r2SCAN+rVV10 run on α-cristobalite SiO₂(101) at a single-silanol coverage of 4.9 groups/nm², etch step (*O)SnF3 + HF(g) + H2O(g) → *OH + H2O(g) + SnF4(g) (HF breaking the last Sn-O back bond, with H2O as the proton's relay; once the site has reacted with 2 HF; Sn in place of the reacting Si atom; the site also has a dative bond to *OH), lateral cell size: 1.63 nm² (remark: this method missed its lab check on barriers; a barrierless path may exist; a higher saddle may lie on the way; other bonds change too; the saddle covers only a later part of the step; the saddle covers only part of the step) finished: Ea,rev (from adsorbed products) = 0.54 eV
rev-vdW-DF2//r2SCAN+rVV10 run on Br-terminated Si(100)-(2×1), one Br per dimer atom, etch step (*Si)2(*SiBr)SiBr + Br2(g) → (*Si)2SiBr2 + *SiBr2 (Br2 breaking the Si-Si dimer bond), in-plane supercell area: 1.18 nm2 (remark: r2SCAN+rVV10 missed its lab check on barriers; a ligand bridges two atoms, which the equation doesn't show; a lower path may exist) finished: activation barrier in the reverse direction = 0.52 eV